Relaxed structures from a DFT study of Si at the Σ13 (510)[001] symmetric tilt grain boundary in fcc Cu

They can include metastable forms and reference structures, such as a clean host or a free molecule. Learned potentials proposed many of the starting structures, and made any amorphous part.

A bicrystal and its third vector (Cu203Si), relaxed in r2SCAN:
204
Lattice="10.727 0 0 0 9.1162 0.0005 0 0.0013 24.337" pbc="T T T"
Cu 2.686 0.599 0.002
Cu 6.262 0.599 0.003
Cu 9.839 0.599 0.002
Cu 4.471 4.284 0
Cu 8.053 4.284 -0.001
Cu 2.685 6.126 0.002
Cu 6.262 6.123 0.002
Cu 9.839 6.126 0.002
Cu 0.899 7.958 0.001
Cu 4.473 7.959 0.002
Cu 8.051 7.959 0.002
Cu 2.684 2.713 1.157
Cu 6.262 2.714 1.158
Cu 9.841 2.713 1.157
Cu 0.899 0.909 1.523
Cu 4.473 0.913 1.521
Cu 8.051 0.913 1.521
Cu 2.685 8.12 1.776
Cu 6.262 8.118 1.775
Cu 9.84 8.12 1.776
Cu 0.899 6.394 1.906
Cu 4.473 6.393 1.906
Cu 8.052 6.393 1.906
Cu 2.685 4.805 2.251
Cu 6.262 4.806 2.253
Cu 9.84 4.805 2.251
Cu 0.899 3.072 2.756
Cu 4.473 3.076 2.752
Cu 8.052 3.076 2.752
Cu 2.685 1.212 3.161
Cu 6.262 1.213 3.159
Cu 9.839 1.212 3.161
Cu 0.899 8.514 3.498
Cu 4.472 8.514 3.494
Cu 8.052 8.514 3.494
Cu 2.685 6.786 3.818
Cu 6.262 6.786 3.819
Cu 9.839 6.785 3.818
Cu 0.899 5.115 4.123
Cu 4.473 5.116 4.121
Cu 8.051 5.116 4.121
Cu 2.686 3.381 4.462
Cu 6.262 3.381 4.456
Cu 9.839 3.381 4.462
Cu 0.899 1.585 4.844
Cu 4.473 1.588 4.836
Cu 8.052 1.588 4.836
Cu 2.685 8.915 5.226
Cu 6.262 8.917 5.219
Cu 9.84 8.915 5.226
Cu 0.899 7.164 5.607
Cu 4.47 7.163 5.603
Cu 8.054 7.163 5.603
Cu 2.684 5.425 5.937
Cu 6.262 5.423 5.936
Cu 9.84 5.425 5.937
Cu 0.899 3.693 6.239
Cu 4.473 3.694 6.233
Cu 8.052 3.694 6.233
Cu 2.686 1.957 6.57
Cu 6.262 1.958 6.561
Cu 9.839 1.957 6.57
Cu 4.473 0.204 6.942
Cu 8.051 0.204 6.942
Cu 0.899 0.203 6.956
Cu 2.683 7.53 7.341
Cu 6.262 7.535 7.317
Cu 9.841 7.53 7.341
Cu 0.899 5.735 7.708
Cu 4.462 5.736 7.708
Cu 8.063 5.736 7.708
Cu 6.262 3.997 8.047
Cu 2.687 4.003 8.053
Cu 9.838 4.003 8.053
Cu 0.899 2.342 8.365
Cu 4.475 2.329 8.352
Cu 8.049 2.329 8.352
Cu 2.687 0.604 8.68
Cu 6.262 0.604 8.665
Cu 9.837 0.604 8.68
Cu 0.899 7.912 9.025
Cu 4.476 7.903 9.001
Cu 8.048 7.903 9.001
Cu 6.262 6.052 9.372
Cu 2.689 6.03 9.461
Cu 9.836 6.03 9.461
Cu 4.488 4.308 9.916
Cu 8.037 4.308 9.916
Cu 0.899 4.322 9.966
Cu 2.694 2.721 10.262
Cu 6.262 2.711 10.264
Cu 9.831 2.721 10.262
Cu 0.899 1.017 10.407
Cu 4.476 0.991 10.396
Cu 8.049 0.991 10.396
Cu 6.262 8.222 10.635
Cu 2.705 8.199 10.654
Cu 9.819 8.199 10.654
Si 0.899 6.429 10.982
Cu 4.544 6.401 11.016
Cu 7.981 6.401 11.016
Cu 2.683 4.837 12.06
Cu 9.842 4.837 12.06
Cu 2.695 1.151 12.17
Cu 6.262 1.163 12.176
Cu 9.83 1.152 12.17
Cu 0.899 2.961 12.194
Cu 4.47 2.998 12.171
Cu 8.055 2.998 12.171
Cu 0.899 8.495 12.155
Cu 4.488 8.516 12.176
Cu 8.037 8.516 12.176
Cu 6.262 4.825 12.267
Cu 0.899 6.37 13.264
Cu 4.452 6.401 13.331
Cu 8.073 6.401 13.332
Cu 2.689 8.21 13.693
Cu 6.262 8.194 13.7
Cu 9.835 8.21 13.693
Cu 0.899 0.98 13.938
Cu 4.477 0.996 13.948
Cu 8.047 0.996 13.948
Cu 2.684 2.719 14.075
Cu 6.262 2.724 14.079
Cu 9.841 2.719 14.075
Cu 0.899 4.309 14.437
Cu 4.466 4.31 14.419
Cu 8.058 4.31 14.419
Cu 2.67 6.042 14.924
Cu 6.262 6.033 14.912
Cu 9.855 6.042 14.923
Cu 0.899 7.888 15.316
Cu 4.471 7.901 15.333
Cu 8.053 7.901 15.333
Cu 2.686 0.599 15.664
Cu 6.262 0.599 15.667
Cu 9.839 0.599 15.664
Cu 0.899 2.323 15.984
Cu 4.474 2.331 15.986
Cu 8.051 2.331 15.986
Cu 2.686 3.998 16.292
Cu 6.262 4.002 16.288
Cu 9.838 3.998 16.292
Cu 0.899 5.734 16.639
Cu 4.472 5.734 16.627
Cu 8.052 5.734 16.627
Cu 2.684 7.528 17.008
Cu 6.262 7.525 17.005
Cu 9.84 7.528 17.007
Cu 0.899 0.195 17.388
Cu 4.474 0.2 17.393
Cu 8.05 0.2 17.393
Cu 2.687 1.953 17.772
Cu 6.262 1.956 17.772
Cu 9.838 1.953 17.772
Cu 0.899 3.689 18.104
Cu 4.476 3.693 18.105
Cu 8.049 3.693 18.105
Cu 2.687 5.421 18.407
Cu 6.262 5.421 18.405
Cu 9.838 5.421 18.407
Cu 0.899 7.159 18.739
Cu 4.474 7.159 18.735
Cu 8.051 7.159 18.735
Cu 2.686 8.912 19.115
Cu 6.262 8.913 19.114
Cu 9.838 8.912 19.115
Cu 0.899 1.582 19.498
Cu 4.474 1.584 19.5
Cu 8.05 1.584 19.5
Cu 2.687 3.379 19.88
Cu 6.262 3.379 19.881
Cu 9.837 3.379 19.88
Cu 0.899 5.113 20.22
Cu 4.473 5.115 20.222
Cu 8.051 5.115 20.222
Cu 2.687 6.785 20.525
Cu 6.262 6.785 20.523
Cu 9.837 6.785 20.525
Cu 0.899 8.513 20.843
Cu 4.475 8.513 20.844
Cu 8.05 8.513 20.844
Cu 2.687 1.21 21.177
Cu 6.262 1.211 21.177
Cu 9.837 1.21 21.177
Cu 0.899 3.072 21.585
Cu 4.474 3.074 21.587
Cu 8.05 3.074 21.587
Cu 2.685 4.805 22.093
Cu 6.262 4.805 22.089
Cu 9.84 4.805 22.093
Cu 0.899 6.396 22.432
Cu 4.473 6.394 22.435
Cu 8.051 6.394 22.435
Cu 2.686 8.121 22.565
Cu 6.262 8.119 22.566
Cu 9.838 8.121 22.565
Cu 0.899 0.909 22.816
Cu 4.475 0.911 22.818
Cu 8.05 0.911 22.818
Cu 2.686 2.711 23.18
Cu 6.262 2.713 23.181
Cu 9.838 2.711 23.18
Cu 0.899 4.286 24.33

A bicrystal and its third vector (Cu67Si), relaxed in r2SCAN:
68
Lattice="3.5757 0 0 0 9.1162 -0.0041 -0.0001 -0.0108 24.3354" pbc="T T T"
Cu 2.684 0.599 0.001
Cu 2.684 6.127 0
Cu 0.896 7.958 0.001
Cu 2.684 2.716 1.154
Cu 0.896 0.914 1.519
Cu 2.684 8.122 1.776
Cu 0.897 6.395 1.906
Cu 2.684 4.809 2.25
Cu 0.896 3.08 2.749
Cu 2.684 1.216 3.157
Cu 0.896 8.517 3.494
Cu 2.684 6.79 3.82
Cu 0.896 5.121 4.123
Cu 2.684 3.388 4.455
Cu 0.896 1.592 4.833
Cu 2.684 8.922 5.22
Cu 0.896 7.17 5.608
Cu 2.684 5.429 5.94
Cu 0.896 3.699 6.231
Cu 2.684 1.969 6.56
Cu 0.896 0.215 6.943
Cu 2.684 7.536 7.334
Cu 0.897 5.735 7.709
Cu 2.684 4.008 8.053
Cu 0.896 2.348 8.359
Cu 2.684 0.619 8.663
Cu 0.897 7.914 9
Cu 2.685 6.036 9.468
Cu 0.897 4.329 9.974
Cu 2.684 2.717 10.262
Cu 0.897 1.012 10.398
Cu 2.684 8.229 10.63
Si 0.897 6.45 10.98
Cu 2.684 4.807 12.059
Cu 2.684 1.148 12.176
Cu 0.896 2.951 12.199
Cu 0.897 8.498 12.164
Cu 0.897 6.355 13.258
Cu 2.684 8.194 13.697
Cu 0.896 0.965 13.953
Cu 2.684 2.704 14.083
Cu 0.896 4.294 14.433
Cu 2.684 6.015 14.9
Cu 0.897 7.86 15.313
Cu 2.684 0.575 15.666
Cu 0.896 2.307 15.989
Cu 2.684 3.98 16.293
Cu 0.896 5.711 16.625
Cu 2.684 7.501 16.996
Cu 0.896 0.17 17.383
Cu 2.684 1.93 17.771
Cu 0.896 3.67 18.107
Cu 2.684 5.398 18.403
Cu 0.896 7.134 18.728
Cu 2.684 8.885 19.108
Cu 0.896 1.558 19.494
Cu 2.684 3.355 19.881
Cu 0.896 5.091 20.22
Cu 2.684 6.76 20.52
Cu 0.896 8.486 20.837
Cu 2.684 1.182 21.171
Cu 0.896 3.048 21.584
Cu 2.684 4.78 22.09
Cu 0.896 6.371 22.431
Cu 2.684 8.096 22.561
Cu 0.896 0.882 22.812
Cu 2.684 2.683 23.175
Cu 0.896 4.276 24.325
